{"formula": "Ba3Ge2O8Sn", "sg": "P-3m1", "xc": "DFT-r2SCAN", "number of electrons in occupied 5p states per Ba atom": 5.9, "normalized first moment of the occupied Ba 5p projected density of states about the VBM [eV]": -12.46, "number of electrons in occupied 5s states per Sn atom": 1.7, "normalized first moment of the occupied Sn 5s projected density of states about the VBM [eV]": -4.04, "number of electrons in occupied 5p states per Sn atom": 1.0, "normalized first moment of the occupied Sn 5p projected density of states about the VBM [eV]": -5.00}
{"formula": "GeS5Y7", "sg": "Cmcm", "xc": "DFT-r2SCAN", "density of states at the Fermi level [per eV per atom]": 0.48}